Simulation summary

With r2SCAN-D4//ωB97X-D3(BJ), we obtain for gaseous IrCl2(NH2) (name: amidodichloroiridium) an electronic energy of the triplet relative to the singlet of 0.30 eV. Calculations on gaseous MnMe(CO)3 (name: tricarbonyl(methyl)manganese) with ωB97M-V//ωB97X-D3(BJ) (remark: a ground state's spin is unsure) yield an electronic energy of the triplet relative to the singlet of 0.06 eV and an electronic energy of the quintet relative to the singlet of 0.23 eV. Calculations on gaseous WO2I⁻ (singlet, anion of: iododioxotungsten) with ωB97M-V//ωB97X-D3(BJ) (remark: spin-contaminated) yield an electronic energy of the triplet relative to the singlet of 0.20 eV. Calculations on gaseous Zr(MeCp)Me(OMe)⁻ (singlet, anion of: methoxo(methyl)(methylcyclopentadienyl)zirconium) with r2SCAN-D4//ωB97X-D3(BJ) yield an electronic energy of the triplet relative to the singlet of 0.00 eV. Calculations on gaseous Ti(OEt)3⁻ (singlet, anion of: triethoxotitanium) with PBE0-D3(BJ)//ωB97X-D3(BJ) yield an electronic energy of the triplet relative to the singlet of 0.11 eV. With ωB97M-V//ωB97X-D3(BJ), we obtain for gaseous HfH(NMe2) (name: (dimethylamido)hydridohafnium) (remark: the spin-orbit correction may lower a closed shell slightly too much) an electronic energy of the triplet relative to the singlet of 0.58 eV. With PBE0-D3(BJ)//ωB97X-D3(BJ), we obtain for gaseous Ni(PH3) (name: (phosphine)nickel) an electronic energy of the triplet relative to the singlet of 0.12 eV. With r2SCAN-D4//ωB97X-D3(BJ), we obtain for gaseous Ta(NtBu)⁺ (singlet, cation of: (tert-butylimido)tantalum) (remark: a ground state's spin is unsure) an electronic energy of the triplet relative to the singlet of -0.06 eV. With ωB97M-V//ωB97X-D3(BJ), we obtain for gaseous CMe2 (name: dimethylcarbon) (remark: a ground state's spin is unsure) an electronic energy of the triplet relative to the singlet of 0.20 eV. Calculations on gaseous Ru(CO)2(CNMe) (name: dicarbonyl(methyl isocyanide)ruthenium) with ωB97M-V//ωB97X-D3(BJ) yield an electronic energy of the triplet relative to the singlet of 0.34 eV. Calculations on gaseous Pt(OH)⁻ (singlet, anion of: hydroxoplatinum) with r2SCAN-D4//ωB97X-D3(BJ) yield an electronic energy of the triplet relative to the singlet of 0.35 eV. With B2GP-PLYP-D3(BJ)//ωB97X-D3(BJ), we obtain for gaseous ReO2Br (name: bromodioxorhenium) an electronic energy of the triplet relative to the singlet of 0.42 eV. Calculations on gaseous IrF2Cl2⁺ (singlet, cation of: dichlorodifluoroiridium) with PBE0-D3(BJ)//ωB97X-D3(BJ) (remark: a ground state's spin is unsure) yield an electronic energy of the triplet relative to the singlet of -0.04 eV and an electronic energy of the quintet relative to the singlet of 0.15 eV. With B2GP-PLYP-D3(BJ)//ωB97X-D3(BJ), we obtain for gaseous TaCl3(OMe)⁻ (singlet, anion of: trichloro(methoxo)tantalum) an electronic energy of the triplet relative to the singlet of 0.22 eV. Calculations on gaseous HfH2 (name: hafnium dihydride) with ωB97M-V//ωB97X-D3(BJ) (remark: spin-contaminated) yield an electronic energy of the triplet relative to the singlet of 0.33 eV. Calculations on gaseous PtBr3⁺ (singlet, cation of: platinum tribromide) with ωB97M-V//ωB97X-D3(BJ) yield an electronic energy of the triplet relative to the singlet of 0.15 eV. With ωB97M-V//ωB97X-D3(BJ), we obtain for gaseous AsF2⁻ (singlet, anion of: arsenic difluoride) an electronic energy of the triplet relative to the singlet of 0.39 eV. With B2GP-PLYP-D3(BJ)//ωB97X-D3(BJ), we obtain for gaseous RuClBr3 (name: tribromochlororuthenium) an electronic energy of the triplet relative to the singlet of 0.37 eV and an electronic energy of the quintet relative to the singlet of 0.37 eV. With r2SCAN-D4//ωB97X-D3(BJ), we obtain for gaseous MoCp2(OMe)2 (name: bis(cyclopentadienyl)dimethoxomolybdenum) an electronic energy of the triplet relative to the singlet of 0.39 eV. With PBE0-D3(BJ)//ωB97X-D3(BJ), we obtain for gaseous HfCp(OH) (name: (cyclopentadienyl)(hydroxo)hafnium) an electronic energy of the triplet relative to the singlet of 0.09 eV. Calculations on gaseous NCl2⁺ (singlet, cation of: nitrogen dichloride) with ωB97M-V//ωB97X-D3(BJ) yield an electronic energy of the triplet relative to the singlet of 0.57 eV. With r2SCAN-D4//ωB97X-D3(BJ), we obtain for gaseous Hf(SH)⁺ (singlet, cation of: (sulfanyl)hafnium) an electronic energy of the triplet relative to the singlet of 0.11 eV. With B2GP-PLYP-D3(BJ)//ωB97X-D3(BJ), we obtain for gaseous PtF3⁻ (singlet, anion of: platinum trifluoride) an electronic energy of the triplet relative to the singlet of 0.41 eV. With PBE0-D3(BJ)//ωB97X-D3(BJ), we obtain for gaseous Y(EtCp) (name: (ethylcyclopentadienyl)yttrium) (remark: a ground state's spin is unsure) an electronic energy of the triplet relative to the singlet of 0.12 eV. With ωB97M-V//ωB97X-D3(BJ), we obtain for gaseous RuBr4 (name: ruthenium tetrabromide) an electronic energy of the triplet relative to the singlet of 0.32 eV and an electronic energy of the quintet relative to the singlet of 0.33 eV. Calculations on gaseous CBrI (name: bromoiodomethylene) with ωB97M-V//ωB97X-D3(BJ) yield an electronic energy of the triplet relative to the singlet of 0.55 eV. With r2SCAN-D4//ωB97X-D3(BJ), we obtain for gaseous MoO(Me-amd)⁺ (singlet, cation of: (N,N'-dimethylacetamidinato)oxomolybdenum) an electronic energy of the triplet relative to the singlet of 0.10 eV. Calculations on gaseous IrI3 (name: iridium triiodide) with B2GP-PLYP-D3(BJ)//ωB97X-D3(BJ) (remark: a ground state's spin is unsure) yield an electronic energy of the triplet relative to the singlet of 0.11 eV and an electronic energy of the quintet relative to the singlet of 0.38 eV. Calculations on gaseous RuOCl3⁻ (singlet, anion of: trichlorooxoruthenium) with r2SCAN-D4//ωB97X-D3(BJ) yield an electronic energy of the triplet relative to the singlet of 0.35 eV. Calculations on gaseous Rh(MeCp)(C2H4) (name: (ethylene)(methylcyclopentadienyl)rhodium) with B2GP-PLYP-D3(BJ)//ωB97X-D3(BJ) yield an electronic energy of the triplet relative to the singlet of 0.60 eV. With B2GP-PLYP-D3(BJ)//ωB97X-D3(BJ), we obtain for gaseous HfI⁺ (singlet, cation of: hafnium monoiodide) an electronic energy of the triplet relative to the singlet of 0.18 eV. With ωB97M-V//ωB97X-D3(BJ), we obtain for gaseous Y(MeCp) (name: (methylcyclopentadienyl)yttrium) (remark: a ground state's spin is unsure) an electronic energy of the triplet relative to the singlet of 0.52 eV.